Calculated properties

## anatase TiO2 with 3 Sn for Ti in 8 formula units, one quasi-random cell, stress-free, space group P2, the ideal anatase cell's axes a ≤ b
DFT-LDA results
remark: the same calculation in PBEsol on the r2SCAN+rVV10 structure missed its lab check
ε$_{∞}$,aa: 5.46
clamped-ion permittivity along the b axis: 5.46
c-axis electronic dielectric constant: 5.32

## Ruddlesden-Popper Ba3Hf2O7, (001) film at +2% biaxial strain, space group Cmcm, the ideal Ruddlesden-Popper cell's axes a ≤ b
GGA-PBEsol results
remark: the same calculation in PBEsol on the r2SCAN+rVV10 structure missed its lab check; functionals give different space groups
ε$_{∞}$,aa: 4.49
clamped-ion permittivity along the b axis: 4.49
c-axis electronic dielectric constant: 4.58

## perovskite cell of 8 SrTiO$_{3}$ units with 4 of its strontium atoms replaced by calcium, single quasirandom Pm structure, (001) thin film at a biaxial misfit strain of +2%, pseudocubic lattice parameters a ≤ b
DFT-LDA results
remark: the same calculation in PBEsol on the r2SCAN+rVV10 structure missed its lab check; for one orientation of the dopants
ε$_{∞}$,aa: 5.46
clamped-ion permittivity along the b axis: 5.76
c-axis electronic dielectric constant: 5.99

## anatase TiO2 with 1 Ca for Ti and 2 Ta for Ti in 8 formula units, lowest arrangement found, stress-free, space group P1, the ideal anatase cell's axes a ≤ b
PBEsol on r2SCAN+rVV10 geometries results
remark: this method missed its lab check
ε$_{∞}$,aa: 5.81
clamped-ion permittivity along the b axis: 5.65
c-axis electronic dielectric constant: 5.23

## layered perovskite Sr$_{4}$Ti$_{3}$O$_{10}$ (Ruddlesden-Popper) with 1 Al and 1 Nb in place of Ti for every 2 formula units, lowest arrangement found, stress-free, space group Cmmm, the ideal Ruddlesden-Popper cell's axes a ≤ b
GGA-PBEsol results
remark: the same calculation in PBEsol on the r2SCAN+rVV10 structure missed its lab check; its symmetry isn't settled
ε$_{∞}$,aa: 5.29
clamped-ion permittivity along the b axis: 5.29
c-axis electronic dielectric constant: 5.06

## 8-formula-unit anatase TiO$_{2}$ supercell with 1 Zr substituted for Ti, P$\bar{4}$2m, cell relaxed at zero pressure, axes as in ideal anatase with a ≤ b
PBEsol on r2SCAN+rVV10 geometries results
remark: this method missed its lab check
ε$_{∞}$,aa: 6.56
clamped-ion permittivity along the b axis: 6.56
c-axis electronic dielectric constant: 5.95

## perovskite superlattice with SrTiO$_{3}$ and CaHfO$_{3}$ layered parallel to the (111) plane, 1 and 1 cation planes in turn, stress-free, space group Pc, pseudocubic axes a ≤ b ≤ c
PBEsol on r2SCAN+rVV10 geometries results
remark: this method missed its lab check
ε$_{∞}$,aa: 5.22
clamped-ion permittivity along the b axis: 5.24
c-axis electronic dielectric constant: 5.24

## perovskite cell of 8 SrTiO$_{3}$ units with 4 of its titanium atoms replaced by zirconium, unstressed Cc phase, one quasi-random configuration, a ≤ b ≤ c in the pseudocubic frame
PBEsol on r2SCAN+rVV10 geometries results
remark: this method missed its lab check
ε$_{∞}$,aa: 5.23
clamped-ion permittivity along the b axis: 5.19
c-axis electronic dielectric constant: 5.19